First-principles data

| Formula | Case | Method | Remark | Quadrupole coupling C_Q of ¹⁷O [MHz] |
|---|---|---|---|---|
| amorphous InGaZnO4 (cooled at 3 K/ps) | O atom (bonded to 1 Ga and 2 Zn; 3.39 Å from the defect) at interstitial H (charge +1; as a hydroxyl; nearest metals Ga at 2.3 Å, Zn at 2.4 Å, Zn at 2.5 Å, Ga at 2.6 Å and Zn at 3.2 Å) | LAK on r2SCAN geometries | such values missed their lab check; a learned potential made the glass | 3.55 |